With HSE, we obtain for a calcium dopant on a strontium site in Sr2TiFeO6 (space group Fm-3m) (on 1 of 8 sublattice sites) a total spin moment per cell of 16 μB and a maximum site-projected spin moment of 3.533 μB.